Calculated properties

Hg2 Nb1 O6 Sb1 (space group C2) | r2SCAN with independent particles and HSE06's gap | reciprocal dispersive power 15.5 | variation of the optical absorption onset with polarisation 0.84 eV | high-frequency dielectric constant ε_∞ in the independent-particle approximation 4.25 | photovoltaic efficiency limit for an absorber thickness of 500 nm 2.1 % | α at λ = 589 nm 0.00 per μm
La1 Mg1 N4 Nb1 Zn1 (space group P3₁) | r2SCAN with independent particles and HSE06's gap | reciprocal dispersive power 15.5 | variation of the optical absorption onset with polarisation 0.03 eV | high-frequency dielectric constant ε_∞ in the independent-particle approximation 6.29 | photovoltaic efficiency limit for an absorber thickness of 500 nm 0.8 % | α at λ = 589 nm 0.00 per μm
La1 Mo2 O8 Tl1 (space group I4̄) | r2SCAN with independent particles and HSE06's gap | reciprocal dispersive power 16.6 | variation of the optical absorption onset with polarisation 0.20 eV | high-frequency dielectric constant ε_∞ in the independent-particle approximation 4.78 | photovoltaic efficiency limit for an absorber thickness of 500 nm 2.4 % | α at λ = 589 nm 0.00 per μm